Calculated properties

Within r2SCAN-D4/SMD//B3LYP-D4, the aqueous cleavage of the Si-F bond of Si(OH)F2-F by water (3 further explicit waters, in pure water, associative path) (remark: this method missed its lab check; the change with temperature is unreliable) is found to have a log10 of the per-bond transition state theory rate in s⁻¹ at 80 °C in pure H2O of 7.9 and a log10 of the per-bond transition state theory rate in s⁻¹ at 160 °C in pure H2O of 7.3.
water-induced Si–O bond rupture in a low-κ organosilicate modeled as a Si(OSiH₃)(CH₃)₂-OSiH₃ cluster in aqueous solution (+3 explicit H2O, pure H2O, associative) was studied in r2SCAN-D4/SMD//B3LYP-D4 (remark: this method missed its lab check; the change with temperature is unreliable), where its log10 of the per-bond transition state theory rate in s⁻¹ at 80 °C in pure H2O equals -6.6 and its log10 of the per-bond transition state theory rate in s⁻¹ at 160 °C in pure H2O equals -4.6.